Compound  Symmetry  System  Theory  Remark  Isotropic ⁸⁹Y hyperfine coupling a [MHz]  Axial ⁸⁹Y hyperfine coupling b (A∥ = a + 2b) [MHz]
cubic Y2O3  Ia-3  substitutional nitrogen on the oxygen site (N_O), charge 0, spin 1/2, about C1 symmetry, nucleus: Y with 5 O at 2.26 to 2.32 Å and 1 N at 2.29 Å, 2.29 Å from the atom with the most spin  r2SCAN on HSE06 geometries  the isotropic part lacks core polarization  9.03  -0.17